Crystal; System; Theory; Remark; Result
added carbon atom in amorphous W₃₆Si₁₄N₅₀; no ZPVE, mean of per-cell values; PBEsol on rescaled r2SCAN geometries; "not checked against measurements; a cell of the glass isn't fully settled; a most stable site has a host atom moved to another place, and a lower one may have been missed; the glass itself settled at a site, which makes this unsure; a learned potential made the glass"; dissolution energy at the most stable site, per atom, with diamond as reference 0.07 eV
added oxygen atom in amorphous ZrB₂; no ZPVE, mean of per-cell values; PBEsol on rescaled r2SCAN geometries; "not checked against measurements; a most stable site has a host atom moved to another place, and a lower one may have been missed; a cell of the glass isn't fully settled; a learned potential made the glass"; ΔE_sol per atom from triplet O₂(g) at the lowest-energy site -3.87 eV